DFT results

According to DFT-r2SCAN, PbTi15O32 (P-4m2) has an energy of formation of -3.16 eV per atom.

At the DFT-r2SCAN level, Ti5N4 (P-1) shows an energy of formation of -1.82 eV per atom.

According to DFT-r2SCAN, Sn5(PO4)6 (R3) has an energy of formation of -2.17 eV per atom.

At the r²SCANh level, Sr3Ge2Sb4 (P2_1/c) shows an energy of formation of -0.79 eV per atom.

At the r²SCANh level, In3AsTe3 (Cm) shows an energy of formation of -0.46 eV per atom.

According to DFT-r2SCAN, HoPt (Cmcm) has an energy of formation of -1.42 eV per atom. In experiments on HoPt (Pnma), the formation enthalpy is -243.5 kJ/mol (298 K, high temperature calorimetry).

At the DFT-r2SCAN level, LaNi2H6 (P6/mmm) shows an energy of formation of -0.46 eV per atom.

According to r²SCAN+rVV10, Li2BiTaO6 (Pc) has an energy of formation of -2.18 eV per atom.

At the r²SCAN+U level, Mg3MnO4 (I4/mmm) shows an energy of formation of -2.75 eV per atom.

According to DFT-r2SCAN, NdYAl2O6 (P2_1/m) has an energy of formation of -3.61 eV per atom.

According to DFT-HSE06, K3Ta3Si2O13 (P-62m) has an energy of formation of -2.82 eV per atom.

According to r²SCAN+rVV10, Cs3Sc8S12 (P2/m) has an energy of formation of -2.10 eV per atom.

At the DFT-PBEsol level, barium bismuthate (BaBiO3) (P-1) shows an energy of formation of -1.84 eV per atom.

At the DFT-PBEsol level, Zr4Al2N (Pmma) shows an energy of formation of -0.72 eV per atom.

At the DFT-r2SCAN level, BaWS4 (Pnna) shows an energy of formation of -1.27 eV per atom.

At the DFT-HSE06 level, Mg2Sn3O8 (P4332) shows an energy of formation of -1.99 eV per atom.

According to DFT-PBEsol, Pt5AlSi (P4/mmm) has an energy of formation of -0.72 eV per atom.

According to r²SCAN+rVV10, HfNi6InGa6 (R-3m) has an energy of formation of -0.30 eV per atom.

According to DFT-r2SCAN, Co5Ni7ZnSi12 (Pmm2) has an energy of formation of -0.32 eV per atom.

According to r²SCAN+rVV10, B4AsP3 (Pmn2_1) has an energy of formation of -0.38 eV per atom.

According to DFT-HSE06, CaMgTe2 (I-42d) has an energy of formation of -1.30 eV per atom.

According to DFT-r2SCAN, Ca4IrO6 (R-3c) has an energy of formation of -2.60 eV per atom.

At the r²SCAN+rVV10 level, MoTeF10 (P2_1) shows an energy of formation of -2.51 eV per atom.

At the r²SCAN+rVV10 level, Pt2MoP7F24 (R3m) shows an energy of formation of -2.41 eV per atom.